Simulation summary

According to ωB97M-V/SMD//B3LYP-D4, the aqueous-phase reaction in which H2O2 oxidizes the Ge-H bond of a Ge(SiH3)(OH)2-H cluster used to model SiGe (3 further explicit waters, etchant at 1 mol/L, multistep oxidation) (remark: this method missed its lab check; in ωB97M-V/SMD it lies below a neighboring minimum, so is no barrier from that side) has a free energy of activation from the separated reactants to the first transition state at 25 °C (Ge–O bond formation with 2 hydrogen transfers) of 84.6 kJ/mol.